DFT results

| Formula | Symmetry | Case | Method | Result |
|---|---|---|---|---|
| ScCo5Si2 | P4/mmm | - | GGA-PBEsol | volume 11.2 A^3/atom |
| CdScPrH7 | C2/m, monoclinic | spin polarization neglected | r²SCAN+rVV10 | formation enthalpy -0.41 eV/atom |
| AgCu2Ir | P-3, trigonal | - | r²SCAN | total magnetic moment per atom 0.00 μB/atom |
| AlHTe | P2_1/c, monoclinic | - | r²SCAN+rVV10 | volume 20.6 A^3/atom |
| Ga6Ni4Fe | Immm, orthorhombic | - | r²SCAN | formation enthalpy -0.29 eV/atom |
| GaTiSbO6 | P-421m | - | r²SCANh | total magnetic moment per atom 0.00 μB/atom |
| Ti3Pt5 | Amm2 | - | r²SCAN | calculated density 15.19 g/cm³; E_coh 6.24 eV/atom; DOS at the Fermi level 0.556 per eV per atom |
| Mg2MnNi2Ga | C2 | - | r²SCAN | formation enthalpy -0.21 eV/atom |
| MoLuO3 | Immm, orthorhombic | - | r²SCAN | calculated density 8.33 g/cm³; energy above the convex hull of competing phases 97 meV per atom; E_coh 6.50 eV/atom |
| GaZnCuS3 | C222, orthorhombic | - | r²SCAN | calculated density 4.32 g/cm³; energy above the convex hull of competing phases 7 meV per atom; E_coh 3.64 eV/atom |
| Be5BaP4 | P-1, triclinic | - | HSE | calculated smallest direct gap 1.59 eV |
| VPdSe4 | R-3m, rhombohedral | double counting: fixed, bands: r2scan, kelvin: 600 | r²SCAN+DMFT at 600 K with a fixed double counting, paramagnetic | E_g (DMFT, paramagnetic) 0.0 eV; largest long-lived local moment along one axis in paramagnetic DMFT 0.88 Bohr magnetons; largest instantaneous local magnetic moment along one axis from DMFT 1.93 Bohr magnetons |